With revTPSS, we obtain for a niobium atom occupying a tungsten lattice site (Nb_{W}) in W2MoSi6 (tungsten molybdenum silicide) (C222, orthorhombic) (dopant: Nb, 12.5%) a computed gap between filled and empty levels of 0.000 eV.
With r²SCAN, we obtain for a film with its surfaces parallel to the (0001) planes of Pb-Sn compound Pb3Sn (approx. thickness 11 Å, In instead of the outermost Pb) (remark: doubtful) a density of states within about 0.2 eV of the Fermi level of 0.421 states/eV per atom.
With MACE-MPA-0 (machine-learned potential), we obtain for the (010) face of thenardite (Na2SO4) (Fddd, orthorhombic) (thickness t = 4.9 Å) a surface energy of 0.33 J/m².
Calculations on a phosphorus atom occupying a sulfur lattice site (P_{S}) (site 4 of 6) in Bi2Sb2S3Se3 (Pm, monoclinic) (dopant: P, 8.33%) with PBE+D3(BJ) yield a lattice constant a of 11.17 Å, a lattice constant b of 3.968 Å, a lattice constant c of 11.46 Å, a mean distance from the doped site to its 3 nearest neighbours of 2.672 Å and a change in volume per atom of -0.897 %.
Calculations on the (001) face of rock-salt RbBr (thickness t = 10.2 Å) with PET-MAD-S 1.6 (machine-learned potential) yield a surface energy of 0.13 J/m².
Calculations on a hydrogen atom occupying an oxygen lattice site (H_{O}) in RbSO2F (P2_1/m, monoclinic) (dopant: H, 25%) with HSE (remark: doubtful) yield a computed widest gap near the Fermi level of 1.813 eV, a net spin moment of the cell of 0.333 μB and a largest spin moment on one atom of 0.080 μB.
Calculations on Ge2Si (Pm, monoclinic) with r²SCAN yield a lattice constant a of 5.580 Å, a lattice constant b of 3.954 Å and a lattice constant c of 11.84 Å.
With vdW-DF, we obtain for a neutral O vacancy (4-fold site) in InMnO3 (P63/mmc) (30-atom cell, from the pure elements) (remark: not the ground state; doubtful: it includes the strain energy of another functional's geometry) a formation energy of 4.09 eV.
Calculations on Ta2NbN3 (tantalum niobium nitride) (Ima2, orthorhombic) with LDA yield a volume of 11.0 Å³ per atom.
Calculations on Ti2ZrRuO8 (titanium zirconium ruthenium oxide) (Immm, orthorhombic) with GGA-PBE yield a formation energy of -2.55 eV per atom.
With GGA-PBEsol, we obtain for the (11-20) face of Li-Ir compound LiIr (P-6m2, hexagonal) (thickness t = 6.6 Å) a work function of 3.64 eV.
Calculations on the (100) face of ordered PbS0.8Se0.2 (C2/m, monoclinic) (thickness t = 6.2 Å) with GGA-PBE yield a surface energy of 0.41 J/m².
Calculations on Sn substituting for Al (site 2 of 3) in GaAlN2 (Cm) (11.1% Sn) with PBE+rVV10L yield a computed widest gap near the Fermi level of 2.331 eV and a computed gap between filled and empty levels of 0.000 eV.
With revPBE, we obtain for the (111) face of CaF2-type PtAl2 (thickness t = 13.6 Å) a surface energy of 1.14 J/m².
With LDA, we obtain for ordered HgSe0.25S0.75 (P-43m, cubic) a bulk modulus of 64 GPa.
With PET-MAD-S 1.6 (machine-learned potential), we obtain for FeNiB2 (Pmn21) a volume of 7.7 Å³ per atom.